Computed values

GGA-PBEsol run on zinc-blende CdSe [#216], In incorporated on the Cd sublattice, 1 in every 16 substituted finished: substitution energy = 0.6 eV
AM05 run on Al2InN5Sc2 [#160], Pb incorporated on the In sublattice, 1 in every 4 substituted (remark: doubtful: it includes the strain energy of another functional's geometry) finished: substitution energy = 2.5 eV
LDA run on GeO4Si [#65], Sb incorporated on the Si sublattice, 1 in every 4 substituted (remark: doubtful: it includes the strain energy of another functional's geometry) finished: substitution energy = 6.4 eV
PBE+D3(BJ) run on In4Te2SeS [P3m1], Sb substituting for S, 1 in 4 finished: substitution energy = 1.6 eV
MACE-MPA-0 (machine-learned potential) run on S4TaW [#187], Al incorporated on the W sublattice, 1 in every 4 substituted (remark: doubtful: it includes the strain energy of another functional's geometry) finished: substitution energy = 1.0 eV
GGA-PBE run on zinc-blende GeSn, Al incorporated on the Sn sublattice, 1 in every 16 substituted (remark: doubtful: it includes the strain energy of another functional's geometry) finished: substitution energy = 0.0 eV
GGA-PBE run on Zr2CN [P4/mmm], Sc substituting for Zr (next to 2 C and 4 N), 1 in 16 (remark: doubtful: it includes the strain energy of another functional's geometry) finished: substitution energy = -0.2 eV
PET-OMAD-S (machine-learned potential) run on B2 AlNi, Li incorporated on the Al sublattice, 1 in every 16 substituted finished: substitution energy = 0.8 eV